DFT results

formula	symmetry	system	theory	remark	result
ScHfN2	P4/mmm, #123	zirconium substitutional on hafnium (Zr_{Hf}), 1 in every 8 substituted	HSE	-	density of states N(E) averaged over approximately E_F ± 0.4 eV 0.186 states/eV per atom
La2FeRhSi4	Pm, #6	-	MS1	-	density of states N(E) averaged over approximately E_F ± 0.4 eV 0.366 states/eV per atom
PdAgCu4Sn2	Pm	neutral Cu vacancy (site 3 of 4), 32-atom cell	GGA-PBEsol	-	density of states N(E) averaged over approximately E_F ± 0.4 eV 0.324 states/eV per atom
Co5Pt3Pd2	P4/mmm, #123	-	HSE	-	density of states N(E) averaged over approximately E_F ± 0.4 eV 0.437 states/eV per atom; spin polarisation near the Fermi level -50.77 %; maximum atom-resolved spin moment 2.394 Bohr magnetons
HfZrN2	P-6m2	Ta substituting for Hf, 12.5% Ta	HSE	-	density of states N(E) averaged over approximately E_F ± 0.4 eV 0.205 states/eV per atom
GeSbTe3	Cm, #8	-	N12	-	density of states N(E) averaged over approximately E_F ± 0.4 eV 0.545 states/eV per atom
CoPt4Ni3Si4	Pm, #6	neutral vacant silicon site (Va_{Si}) (next to 2 Co, 4 Ni and 3 Pt), 24-atom supercell	OFR2	-	density of states N(E) averaged over approximately E_F ± 0.4 eV 0.614 states/eV per atom
Zr3NbC4	Cmmm, #65	boron substitutional on carbon (B_{C}) (next to 2 Nb and 4 Zr), 4.17% B-doped	r²SCAN	-	density of states N(E) averaged over approximately E_F ± 0.4 eV 0.211 states/eV per atom
MgV4O10	P-1, #2	neutral vacant vanadium site (Va_{V}) (4-fold site), 30-atom supercell	GGA-PBEsol	-	density of states N(E) averaged over approximately E_F ± 0.4 eV 0.024 states/eV per atom; spin polarisation near the Fermi level -17.38 %; total spin moment per cell 1 Bohr magnetons; maximum atom-resolved spin moment 0.517 Bohr magnetons
YScPd	Pnma, #62	-	r2SCAN+rVV10	-	density of states N(E) averaged over approximately E_F ± 0.4 eV 1.026 states/eV per atom
Hf2SnS5Te	P3m1, #156	neutral vacant sulfur site (Va_{S}) (site 3 of 5), 36-atom supercell	r2SCAN+D3(BJ)	-	density of states N(E) averaged over approximately E_F ± 0.4 eV 0.230 states/eV per atom
GdNi2O4	I4_1/a, #88	neutral vacant oxygen site (Va_{O}), 28-atom supercell	GGA-PBEsol	-	density of states N(E) averaged over approximately E_F ± 0.4 eV 0.664 states/eV per atom; spin polarisation near the Fermi level -28.84 %; total spin moment per cell 31.26 Bohr magnetons; maximum atom-resolved spin moment 6.868 Bohr magnetons
full-Heusler Co2FeAl	-	germanium substitutional on aluminum (Ge_{Al}), 1 in every 8 substituted	r²SCAN	doubtful	density of states N(E) averaged over approximately E_F ± 0.4 eV 0.302 states/eV per atom; spin polarisation near the Fermi level 19.10 %
In3Se2	Fdd2, #43	neutral selenium self-interstitial (Se_{i}), 30-atom supercell	r²SCAN	-	density of states N(E) averaged over approximately E_F ± 0.4 eV 0.207 states/eV per atom
FeNi2	P-3m1, #164	-	OFR2	-	density of states N(E) averaged over approximately E_F ± 0.4 eV 0.985 states/eV per atom; spin polarisation near the Fermi level -55.91 %; maximum atom-resolved spin moment 2.618 Bohr magnetons
LaY3Pd12	P4/mmm, #123	-	mBEEF	-	density of states N(E) averaged over approximately E_F ± 0.4 eV 0.528 states/eV per atom
In5N2P2Sb	I-4m2, #119	neutral vacant indium site (Va_{In}) (next to 4 P), 30-atom supercell	TM	-	density of states N(E) averaged over approximately E_F ± 0.4 eV 0.277 states/eV per atom
Hf4InTe8	R-3m, #166	-	optB88-vdW	-	density of states N(E) averaged over approximately E_F ± 0.4 eV 0.352 states/eV per atom
Ag3In7Sn2	P3m1, #156	neutral tin on the indium site (Sn_{In}) (site 2 of 7), 36-atom supercell	LDA	-	density of states N(E) averaged over approximately E_F ± 0.4 eV 0.394 states/eV per atom
T′-La2CuO4	I4/mmm	-	rev-vdW-DF2+U	doubtful: the average over energy may be far from the value at the Fermi level itself, and can even change the other way	density of states N(E) averaged over approximately E_F ± 0.4 eV 0.366 states/eV per atom
TiPtCuAl	F-43m, #216	neutral hydrogen interstitial (H_{i}), 32-atom supercell	r2SCAN+SOC	-	density of states N(E) averaged over approximately E_F ± 0.4 eV 0.310 states/eV per atom
IrCuAl2	Fm-3m, #225	zinc substitutional on aluminum (Zn_{Al}), 1 in every 16 substituted	r2SCAN+SOC	-	density of states N(E) averaged over approximately E_F ± 0.4 eV 0.357 states/eV per atom
Mg2RhNiSb2	C2/c	Bi substituting for Sb, 1 in 8	OFR2	-	density of states N(E) averaged over approximately E_F ± 0.4 eV 0.577 states/eV per atom
Ta3NbMo4	P4/mmm	Hf substituting for Nb, 1 in 4	TM	-	density of states N(E) averaged over approximately E_F ± 0.4 eV 0.813 states/eV per atom
Sr2MgAu4Si3	P-4m2, #115	-	BEEF-vdW	-	density of states N(E) averaged over approximately E_F ± 0.4 eV 0.388 states/eV per atom
V4Au2CN	P-3m1, #164	boron substitutional on carbon (B_{C}), 1 in every 4 substituted	r2SCAN+rVV10	-	density of states N(E) averaged over approximately E_F ± 0.4 eV 0.652 states/eV per atom
Mg2Sc6N	Fm-3m, #225	neutral vacant nitrogen site (Va_{N}), 36-atom supercell	HSE	-	density of states N(E) averaged over approximately E_F ± 0.4 eV 0.770 states/eV per atom
La2Co3NiSi4	C222, #21	-	HISS	-	density of states N(E) averaged over approximately E_F ± 0.4 eV 0.287 states/eV per atom; spin polarisation near the Fermi level -1.66 %; maximum atom-resolved spin moment 1.887 Bohr magnetons
Ta10BiSb	C2/m, #12	-	GGA-PBEsol	-	density of states N(E) averaged over approximately E_F ± 0.4 eV 0.707 states/eV per atom; ω_max(Γ) of the simulation cell 199.2 cm⁻¹
TaNb6Co6	R-3m, #166	-	r²SCAN	-	density of states N(E) averaged over approximately E_F ± 0.4 eV 0.998 states/eV per atom; arithmetic mean of the Voigt and Reuss shear moduli 108.7 GPa; E_VRH 281.3 GPa; elastic tensor component C11 394.9 GPa; elastic tensor component C12 126.6 GPa; elastic tensor component C13 155.0 GPa
CoNi3Cu2Al6	Amm2, #38	silicon substitutional on aluminum (Si_{Al}) (next to 6 Al, 2 Cu and 6 Ni), 1 in every 12 substituted	SOGGA	-	density of states N(E) averaged over approximately E_F ± 0.4 eV 0.375 states/eV per atom
NbNiB2	Pnma, #62	aluminum substitutional on nickel (Al_{Ni}), 25% Al-doped	HSE	-	density of states N(E) averaged over approximately E_F ± 0.4 eV 0.206 states/eV per atom